Q: What does r²SCAN give for hexagonal AuMo4GeC2 in P-6m2 (remark: without LO-TO splitting)?
A: The top optical phonon is 606 cm⁻¹.

Task: estimate the MACE-MPA-0 (machine-learned potential) result for Sc3IrCu2Al3 in P-62m (remark: without LO-TO splitting).
Answer: top optical phonon 325 cm⁻¹

Task: estimate the MACE-MPA-0 (machine-learned potential) result for rhombohedral SnRe3S4Te4 in R3m (remark: without LO-TO splitting).
Answer: top optical phonon 365 cm⁻¹

Task: estimate the r²SCAN result for hexagonal CaMg2BN3 in P63/mmc (remark: without LO-TO splitting).
Answer: top optical phonon 1781 cm⁻¹

Task: estimate the GGA-PBEsol result for monoclinic V3CuO8 in C2/m (remark: without LO-TO splitting).
Answer: top optical phonon 923 cm⁻¹

Q: What does PET-OMAD-S (machine-learned potential) give for tetragonal GaZn2Au in P4/mmm (remark: without LO-TO splitting)?
A: The top optical phonon is 213 cm⁻¹.

Q: What does GGA-PBEsol give for tetragonal PbNi5Ge in P4/mmm (remark: without LO-TO splitting)?
A: The top optical phonon is 302 cm⁻¹.

Q: What does MACE-MPA-0+D3(BJ) (machine-learned potential) give for trigonal W2SnO8 in P-3m1 (remark: without LO-TO splitting)?
A: The top optical phonon is 1006 cm⁻¹.